| compound | symmetry | functional | shear modulus (VRH average) [GPa] | Young's modulus (Voigt–Reuss–Hill average) [GPa] | C11 [GPa] | C12 [GPa] | C13 [GPa] | C33 [GPa] |
|---|---|---|---|---|---|---|---|---|
| NaLi₂SbBr₆ | R3̄ | PET-OMat-S (machine-learned potential) | 6.57 | 16.79 | 30.98 | 10.51 | 6.09 | 14.82 |